1. Ru2Co4Cu (space group P3m1): PET-OMat-S (machine-learned potential) incompressibility 198 GPa
2. tetragonal Zr4GaSi (space group I422): PET-MAD-S 1.6 (machine-learned potential) incompressibility 96 GPa
3. Ti4CrAlC2 (space group P-6m2): r²SCAN incompressibility 124 GPa
4. tetragonal Mg4Cd4S4TeSe3 (space group I4/mmm): PET-MAD-S 1.6 (machine-learned potential) incompressibility 69 GPa
5. monoclinic ScSbSe3 (space group Cm): r²SCAN+D3(BJ) incompressibility 38 GPa
6. rhombohedral Ta5WTiC7 (space group R3m): PBEsol incompressibility 337 GPa
7. orthorhombic Pt5NiGe3 (space group Amm2): PET-OMat-S (machine-learned potential) incompressibility 166 GPa
8. PtCuAl6 (space group Pmmm): EAM (force field) incompressibility 92 GPa
9. rhombohedral TaIrCu3Ni (space group R3m): SevenNet-l3i5 (machine-learned potential) incompressibility 190 GPa
10. monoclinic SrZrPdTe3 (space group P21/m): PBEsol incompressibility 51 GPa
11. orthorhombic NaLiCuAs (space group Ama2): SOGGA incompressibility 39 GPa
12. triclinic CaAl3Ge (space group P1): r²SCAN incompressibility 60 GPa